| formula | symmetry | case | functional | volume [Å³/atom] |
|---|---|---|---|---|
| Ti5Pt3Ni2Ge5 | C2 | at 10 GPa | HSE06 | 15.5 |
| WNb2HfC3 | No. 160 | at 3 GPa | PBEsol | 12.1 |
| Bi2Si3O9 | No. 176 | - | HSE06+D3 | 13.7 |
| VCs3O4 | No. 44 | - | r²SCAN | 24.0 |